| Compound | Symmetry | Case | Method | Remark | Result |
|---|---|---|---|---|---|
| silicon oxycarbide (amorphous, 9 at% C, 0 at% H, model formula Si42C10O64) | - | reaction Si-O + H2 → Si-H + H-O of one molecule with one Si-O bond, a single typical 1.63 Å bond between the attacked Si (bound to 4 O) and the leaving O (bound to 2 Si, bond angle 134°) | r2SCAN+rVV10 | this method missed its lab check on reaction energies; the glass is a bond-switching model | free energy of reaction (each gas at 1 bar, 25 °C) 2.22 eV; free energy of reaction (each gas at 1 bar, 400 °C) 2.70 eV; free energy of reaction (each gas at 1 bar, 900 °C) 3.36 eV |
| cyclic C(CH2CH3)(O)CHCHCHCH adsorbed on the Rh(211) surface | - | - | rev-vdW-DF2 | - | net Bader charge on the adsorbate -0.55 e; work function change on adsorption (one adsorbate per 1.07 nm²) -0.71 eV; highest harmonic wavenumber of the adsorbate 3076 cm-1 |
| HfBr3 adsorbed on the Hf/N-terminated HfN(100) surface | - | - | rev-vdW-DF2 | - | zero-point energy change on adsorption 0.02 eV; net Bader charge on the adsorbate -0.58 e; work function change on adsorption (one adsorbate per 1.03 nm²) 0.73 eV; highest harmonic wavenumber of the adsorbate 200 cm-1 |
| the reaction NiHCl* → NiCl* + H* on Al/Ni-terminated NiAl(110) | - | - | RPBE//rev-vdW-DF2 | - | activation barrier from the adsorbed reactant 0.31 eV |
| the gas-phase protolysis SiH2Cl2 + HCl → SiHCl3 + H2 | - | - | CCSD(T)//ωB97X-D3(BJ) | the same calculation in ωB97M-V missed its lab check on activation energies | activation enthalpy at 298 K (from separated reactants, singlet path) 163.6 kJ/mol |
| amorphous In-Ga-Zn oxide (In:Ga:Zn = 2:1:1) | - | O atom (bonded to 1 In, 1 Ga and 2 Zn; 2.95 Å from the defect) at an O vacancy holding one H (charge -1; as H on metal; the missing O was bonded to 1 Ga and 2 Zn; nearest metals Zn at 1.6 Å, Ga at 1.6 Å, Zn at 2.2 Å, Zn at 2.6 Å and In at 3.3 Å) | r2SCAN | not checked against measurements; a learned potential made the glass; the structure isn't a minimum in HSE06; it may ionize in a larger cell; metals trap two of the electrons, and in HSE06 such forms are almost never as stable as charge +1; without the cell's charged background, about 0.2 eV higher per unit of positive charge; with the core hole its sign may differ | initial-state O 1s binding-energy shift (relative to its element's mean in the defect-free film) 0.37 eV; initial-state O 1s binding-energy shift (relative to the same atom without the defect) 0.03 eV |
| freestanding (0001)-oriented α-Al2O3 (corundum structure, R-3c) film 8 cation layers thick | - | indexed to lattice parameters 4.8, 4.8 and 13.0 Å, clean slab with relaxed in-plane lattice vectors, areas of the bulk-truncated slab | one-shot HSE06 on r2SCAN+rVV10 orbitals and geometries | this method missed its lab check; the k-mesh can miss a band edge | ionisation energy (from the bulk band edge, mean of both faces) 7.79 eV |
| Hf-substituted wurtzite Al0.75Sc0.25N (cation-site fraction 6.25%) with compensating cation vacancies (cation-site fraction 2.08%) | - | (0001) film, +1% biaxial strain, one Al32Sc12Hf3N48 SQS, single-domain | r2SCAN+rVV10 | this method missed its lab check | piezoelectric constant d33,f of a clamped film (along its normal) 14.84 pm/V |
| gas-phase dissociative ionization e⁻ + MoCp2F → MoCp2 + F⁺ + 2 e⁻ | - | - | r2SCAN-D4//ωB97X-D3(BJ) | not checked against measurements | thermochemical threshold energy at 0 K 22.14 eV |
| aqueous cleavage of the Si-N bond of SiF3-NHSiH3 (a cluster model of silicon nitride) by water (helped by acetic acid) | - | 3 additional explicit waters, etchant concentration 1 mol/L, associative mechanism, alternative to the lowest-energy path located | ωB97M-V/SMD//B3LYP-D4 | this method missed its lab check; rough, as a constrained structure stands in for a saddle; ωB97M-V's Si-N barriers are far below those from measured etch rates | Gibbs energy barrier at 25 °C (largest rise from the reactants or any minimum reached first) 24.9 kJ/mol |
| pristine Mo(110) | - | inhibitor layer of methoxytrimethylsilane (bound by SiMe3(OMe) → SiC4H11O* + ½ H2), 1.54 nm² surface unit cell, packing density 0.7 molecules/nm² | r2SCAN+rVV10 | - | mean length of the C-Mo bonds to the surface 2.45 Å; mean length of the O-Mo bonds to the surface 2.17 Å; mean Bader charge of a molecule's largest adsorbed fragment -0.55 e; change in the cell's dipole moment from the uninhibited surface (positive if its positive end points outward) 0.68 e Å |
| C (carbon) | Fd-3m | substitutional vanadium dopant, charge state +1, V relaxed off-center | HSE06 (partly with r2SCAN force constants) + T-matrix | not checked against measurements; from a small supercell, whose images affect the defect strongly | resonant phonon-scattering frequency 9.1 THz |
| SeEt2 adsorbed on α-cristobalite SiO2(101) with 4.9 single silanols per nm² | - | associative (non-dissociative) adsorption at 0.61 nm⁻² | r2SCAN+rVV10 | - | shortest hydrogen bond (O-H···Se, from the surface's H to the acceptor) 2.26 Å |
| the reaction Ru(tmm)* + O* → Ru(CH2C(CH)CH2)* + OH* on Ru(0001) | - | tmm: trimethylenemethane | harmonic transition-state theory on r2SCAN+rVV10//rev-vdW-DF2 | the same calculation in rev-vdW-DF2 missed its lab check on barriers | log10 of the forward rate constant in s⁻¹ (200 °C, per site at unit coverages) -4.1; log10 of the forward rate constant in s⁻¹ (300 °C, per site at unit coverages) -1.1; log10 of the forward rate constant in s⁻¹ (400 °C, per site at unit coverages) 1.0; log10 of the backward rate constant in s⁻¹ (300 °C, per site at unit coverages) 2.8 |
| Si dangling bond (backed by one Ge, one O and one Si) with added O near the interface of HfO2/SiO2 on Si0.75Ge0.25(001) strained to Si | - | d = 0.6 Å into Si0.75Ge0.25, measured from interface 1 (SiO2 on the upper (001) face of Si0.75Ge0.25) | HSE06 | one site in one model; the site was built around H, so may be tight; a lower structure may be missing; the passivant also bonds to other atoms; not checked against measurements | passivation reaction energy (negative if exothermic) exchanging atoms with O2 molecules (Fermi level at mid-gap of Si0.75Ge0.25) -3.40 eV; passivation reaction energy (negative if exothermic) from H2O, releasing H2 (Fermi level at mid-gap of Si0.75Ge0.25) -0.78 eV |
| clean copper (100) surface | - | ordered monolayer of the thiol C12H10S (R-SH → RS* + ½ H2, R = biphenyl-4-yl), 3.94 molecules per square nanometre, with 2 in the computational cell | optB88-vdW on rev-vdW-DF2 geometries | this kind of calculation missed its lab check; without the metal adatoms that real thiolates bind; such changes were mostly too negative; noisy by about 0.05 eV | change in work function on coating -1.31 eV |
| gaseous CF2I2⁻ | - | doublet, anion of: difluorodiiodomethane | ωB97X-D3(BJ) | - | zero-point energy 0.246 eV; lowest harmonic wavenumber 55 cm-1; highest harmonic wavenumber 1076 cm-1 |
| HfCp2Me2 adsorbed on β-Si3N4(0001) with 6.0 F and 6.0 NH per nm² | - | coverage 0.67 per nm², reacted: split into HfC11H13F (with F from the surface, unbound) and CH3 (on Si), 1 Hf-C bond opened | RPBE-D3//r2SCAN+rVV10 | not checked against measurements; other products may be lower | reactive adsorption energy from the gas (negative if exothermic) -1.47 eV |
| the reaction CH3CH2CH2C* → CH3CH2CHC* + H* on Al-terminated θ-CuAl2(001) | - | - | rev-vdW-DF2 | the surface itself rearranges | C-H distance in the transition state (breaking bond) 1.82 Å; magnitude of the transition state's imaginary frequency (rigid slab) 560 cm-1; net Bader charge on the adsorbate in the transition state -2.26 e; zero-point correction to the forward barrier -0.18 eV |
| MgO (magnesium oxide) | - | substitutional C impurity at the Mg site (C_Mg), q = -2, spin moment 2 μB, C relaxed off-site into an interstitial-vacancy-like configuration, without phonon-carrier scattering | r2SCAN + T-matrix and Boltzmann transport | this method missed its lab check on dopants that give free carriers; the defect's scattering is probably a little low; leaves out scattering by the defect's spin or reorientation | lattice thermal conductivity at 300 K (1e17 defects/cm³) 53.7 W/(m K); lattice thermal conductivity at 300 K (1e18 defects/cm³) 53.3 W/(m K); lattice thermal conductivity at 300 K (1e19 defects/cm³) 49.5 W/(m K); lattice thermal conductivity at 300 K (1e20 defects/cm³) 32.0 W/(m K); lattice thermal conductivity at 300 K (1e21 defects/cm³) 11.7 W/(m K) |
| zinc blende AlN with Zn on 16.7% of the cation sites and V on 8.33% of the cation sites | - | stress-free, one quasi-random Al36Zn8V4N48 cell | HSE06 on r2SCAN+rVV10 geometries | this method missed its lab check; a structure has almost no gap, so the k-mesh may be too coarse | computed band gap (counting any defect levels) 0.74 eV |
| gas-phase dissociation tBuBr → CH3CBr(CH2)CH3 + H | - | parent molecule: tert-butyl bromide | ωB97M-V//ωB97X-D3(BJ) | not checked against measurements | bond dissociation energy at 0 K 4.23 eV |
| Σ3 (77-5)/(-1 -1 11)[1-10] ATGB in fcc Ir | - | - | r2SCAN | not checked against measurements | work of separation 4.54 J/m² |
| pristine Co(0001) | - | tetrakis(dimethylamido)hafnium adsorbed on a full inhibitor layer of 3-hexyne (bound by hexyne → C6H9* + ½ H2; 3.4 per nm²), 10 Pa gas pressure, 1.47 nm² cell | transition-state theory on r2SCAN+rVV10 | not checked against measurements; with estimated vibrations | log10 of the equilibrium fractional coverage by the intact molecule, ignoring reactions (250 °C) -8.8 |
| low-density amorphous InGaZnO4 (4.75 g/cm³) | - | O atom (neighbours Zn at 1.90 Å (which has 4 O), In at 2.08 Å (4 O), In at 2.15 Å (5 O); 3.02 Å from the defect) at an O vacancy (charge +1; the missing O was bonded to 1 In and 2 Zn; nearest metals In at 1.9 Å, Zn at 2.4 Å, Zn at 2.7 Å, Ga at 3.2 Å and Ga at 3.4 Å) | HSE06 on r2SCAN geometries | not checked against measurements; a learned potential made the glass; this form is never the stable one in HSE06 | isotropic ¹⁷O hyperfine coupling -90.0 MHz; principal ¹⁷O hyperfine value (smallest in size) -76.0 MHz; principal ¹⁷O hyperfine value (middle in size) -76.0 MHz; principal ¹⁷O hyperfine value (largest in size) -119 MHz |
| Si2N2O | Cmc21 | Sn on Si's site, net spin 0 μB at charge 0 and 1 μB at charge -1 | r2SCAN | one charge is never the lowest (negative U); such values missed their lab check | emission width at 0 K (hole capture at charge -1) 0.59 eV |
| reaction Pt(MeCp)(CH3)3* + H* → Pt(CH3)3* + MeCpH* on Si-terminated PtSi(011) (axes b < a < c) | - | MeCpH: 1-methylcyclopentadiene | optB88-vdW//rev-vdW-DF2 | this method puts whole depositions too far uphill | reaction energy (each species adsorbed separately) -2.01 eV |
| scission of the Si-N bond of Si(NHSiH3)3-NH2 (a Si3N4 model cluster) by HF2⁻ in aqueous solution | - | 3 additional explicit water molecules, 1 M etchant, associative mechanism | PBE0-D3(BJ)/SMD//B3LYP-D4 | this method missed its lab check; the change with temperature is unreliable; ωB97M-V's Si-N barriers are far below those from measured etch rates | log10 of the Eyring rate per bond in s⁻¹ (80 °C, 1 mol/L of etchant) 4.8 |
| clean W(110) surface versus an a-Ta2O5 surface with 4.7 OH groups per nm² | - | initial uptake of tetrakis(dimethylamido)hafnium after the inhibitor acetylacetone (enol) (100 Pa; a full layer wherever it stays), precursor partial pressure 10 Pa | transition-state theory on optB88-vdW//r2SCAN+rVV10 (no better than guessing on published processes) | r2SCAN+rVV10 missed its lab check on sticking probabilities; first steps on ideal surfaces, not a film's selectivity; one patch of a glass that a learned potential made; the limits are for a further step that takes 1 s or no time; the slab has a lower form; this approach missed its lab check on selectivity; uptake on W(110) may be too high | lower limit of log10 of the uptake rate on W(110) over that on Ta2O5 (150 °C) -20.7; upper limit of log10 of the uptake rate on W(110) over that on Ta2O5 (150 °C) -14.5 |
| NiSi (nickel monosilicide) | Pnma | C atoms randomly occupying interstitial sites, concentration of 6.2 per 100 lattice sites, starting from the MLIP-selected site | PBEsol | the interstitials may not be on their most stable site; many defects may have changed form on relaxing; a cell changed shape, which a film might not allow | typical distance from C to the nearest C 3.05 Å; typical distance from C to the nearest Ni 1.99 Å; typical distance from C to the nearest Si 1.88 Å; typical distance from Ni to the nearest Ni 2.56 Å; typical distance from Ni to the nearest Si 2.26 Å; typical distance from Si to the nearest Si 2.63 Å |
| rearranged form of hydroxylated hexagonal La2O3(0001), with OH, after replacing 0.8 OH per nm² by Br | - | reaction OH(surface) + HBr(g) → Br(surface) + H2O(g), 1.20 nm² cell | RPBE//r2SCAN+rVV10 | not checked against measurements | mean reaction energy (from zero up to this coverage) -1.14 eV |
| gaseous SeO2(OH) | - | name: hydroxodioxoselenium | binary-encounter-Bethe (BEB) theory on Hartree-Fock orbitals with an ωB97M-V threshold | not checked against measurements; its ionization threshold is unsure | total electron-impact ionization cross section at 100 eV 6.94 Å²; total electron-impact ionization cross section at 200 eV 6.01 Å²; total electron-impact ionization cross section at 500 eV 3.77 Å²; total electron-impact ionization cross section at 1000 eV 2.34 Å² |